an O vacancy with added H near the interface of amorphous SiO2 on amorphous InGaZnO4 (model 2) (0.4 Å into the amorphous SiO2 from interface 1) was studied in r2SCAN (remark: one site in one model; the passivant doesn't stay bonded at the defect; includes a wider rearrangement of the stack; an unsure charge correction; its depth differs with its charge; the same calculation in HSE06 missed its lab check), where its E(+3/+1) − E$_V$, with E$_V$ of amorphous InGaZnO$_4$ equals 1.09 eV. a near-interface O vacancy with 2 N substituted for 2 O beside it, for amorphous Al$_2$O$_3$ on amorphous InGaZnO$_4$ (5.1 Å into the amorphous Al2O3 from interface 1) was studied in r2SCAN (remark: one site in one model; one charge is only metastable; the glass itself may hold the carrier; includes a wider rearrangement of the stack; the same calculation in HSE06 missed its lab check), where its E(+4/+3) − E$_V$, with E$_V$ of amorphous InGaZnO$_4$ equals -0.36 eV.